Compound, Space group, Method, Remark, Result
cubic MgZnNa2F6, Fm-3m, vdW-DF3-opt1, doubtful, hole conductivity effective mass (directional harmonic mean) 4.798 m_e
cubic Ba6ZrSe8, Fm-3m, PBEsol, -, hole conductivity effective mass (directional harmonic mean) 0.622 m_e; VRH shear modulus G 21.57 GPa; polycrystalline Young's modulus (Hill) 54.45 GPa; c11 83.38 GPa; c12 15.52 GPa
K2SnCl6, P-3m1, PBEsol, doubtful, hole conductivity effective mass (directional harmonic mean) 1.619 m_e
Cd5SSe4, I-4, PBEsol+D3(BJ), -, hole conductivity effective mass (directional harmonic mean) 0.150 m_e